near-interface H interstitial in SiO2/Si(110), d = 3.0 Å from interface 2 into a-SiO2, bonding: 1 O (q = +1), 1 Si (q = -1); HSE06 (remark: one site in one model); total spin magnetic moment (q = +1) 0.00 μ_B; H–O bond length, the shortest bond of the H atom, in charge state +1 0.997 angstrom; Q(H) from IAO analysis, charge state +1 0.43 e
one Cl atom on free-standing monolayer 1H-MoS2 lacking two S atoms, one from each face and as near each other as possible, at the saddle point for passage through the sheet; RPBE-D3(0) on r2SCAN+rVV10 geometries (remark: bonds of the sheet break open); net magnetic moment 1 μ_B; largest antiparallel local magnetic moment (magnitude, within the PAW sphere) 0.40 μ_B; m_max in the PAW sphere 0.59 μ_B